Calculated properties

Crystal	Symmetry	Case	Functional	Remark	Surface energy [J m-2]	lab value
rutile (TiO2)	-	(100) slab, 11.6 Å thick	GGA-PBE	-	0.65	TiO2 (rutile, P42/mnm): mean surface energy = 2.2 J/m² (anhydrous surface)
B1 AlAs	-	(001) slab, 5.2 Å thick	GGA-PBEsol	-	0.44	-
orthorhombic MgSiN2	Pna2_1, #33	(100) slab, 13.3 Å thick	GGA-PBE	-	1.85	-
KRbAu2	Fm-3m	(110) surface, 14.5 Å film	r2SCAN+rVV10	doubtful: it includes the strain energy of another functional's geometry	0.30	-
Mo1 Nb1	Cmmm, #65	(100) slab, 11.3 Å thick	WC	doubtful: it includes the strain energy of another functional's geometry	3.37	-
Au1 K1 S1	Cmcm, #63	(100) slab, 12.5 Å thick	GGA-PBEsol	-	0.20	-
S-MgCuAl2	-	(001) slab, 14.2 Å thick	DFT-LDA	doubtful: it includes the strain energy of another functional's geometry	1.71	-
Al1 B1 N2	Cm, #8	(010) slab, 4.1 Å thick	DFT-LDA	doubtful: it includes the strain energy of another functional's geometry	2.47	-
Cd2 Hg2 Te5 Zn1	R3m, #160	(11-20) slab, 9.3 Å thick	DFT-LDA	doubtful: it includes the strain energy of another functional's geometry	0.29	-
Ga1 In1 P1 Sb1	P3m1, #156	(11-20) slab, 8.4 Å thick	SevenNet-0 (machine-learned potential)	-	0.24	-
Bi1 Mg3	Pm-3m, #221	(111) slab, 10.5 Å thick	PBE+D3(BJ)	doubtful: it includes the strain energy of another functional's geometry	0.70	-
In5 Mg1	P-62m, #189	(10-10) slab, 10.1 Å thick	AM05	doubtful: it includes the strain energy of another functional's geometry	0.45	-
t-HfO2	-	(100) slab, 3.6 Å thick	CHGNet 0.3.0 (machine-learned potential)	-	0.73	-
φ-AgIn2	I4/mcm	(101) surface, 8.9 Å film	PET-MAD-S 1.6 (machine-learned potential)	-	0.56	-
KNO3 phase IV	Pnma	(010) surface, 10.6 Å film	DFT-LDA	-	0.35	-
NaCl-type BaO	-	(110) slab, 7.9 Å thick	GGA-PBE	-	0.61	-
Al6P3Sb2As	C2	(100) surface, 12.3 Å film	PET-OMAD-S (machine-learned potential)	-	0.70	-
CoPd2Ni	Pmmm	(110) surface, 8.5 Å film	GGA-PBEsol	-	1.91	-
Mg1 O1	Fm-3m, #225	(001) slab, 8.4 Å thick	PET-OMat-S (machine-learned potential)	-	0.90	surface energy = 1.2 J/m² ((001) face, extrapolated to 0 K, cleavage or contact angle)
Ge2N2O	Cmc21	(010) surface, 11.7 Å film	SevenNet-0 (machine-learned potential)	-	1.45	-
TaNb3O8	Cmmm	(010) surface, 10.4 Å film	r²SCAN	-	1.10	-
B20 CoSi	-	(001) slab, 4.4 Å thick	PBE+D2	doubtful: it includes the strain energy of another functional's geometry	2.52	-
Cl2 Ni3 P2	C2/m, #12	(010) slab, 4.7 Å thick	optB88-vdW	doubtful: it includes the strain energy of another functional's geometry	0.78	-
NdRh2Si2	I4/mmm	(100) surface, 4.1 Å film	optB88-vdW	doubtful: it includes the strain energy of another functional's geometry	1.98	-